{"formula": "monoclinic InGaAl2Sb2As2", "sg": "No. 8", "xc": "DFT (r2SCAN)", "volume [Å3/atom]": 22.2}
{"formula": "hexagonal Rb3AgTe", "sg": "No. 176", "xc": "DFT (PBEsol)", "remark": "without LO-TO splitting", "highest phonon wavenumber at q = 0 (without LO–TO splitting) [cm^-1]": 192}